We ran DFT-r2SCAN on lithium niobate-type zinc metagermanate ((11-20)-plane biaxial strain: -2.4%) and found that its strain component in the direction normal to (11-20) is 1.748 %.
We ran mBEEF on In3AsSb2 (space group Cm) (remark: doubtful: it includes the strain energy of another functional's geometry) and found that its E<sub>form</sub> is 0.01 eV atom⁻¹.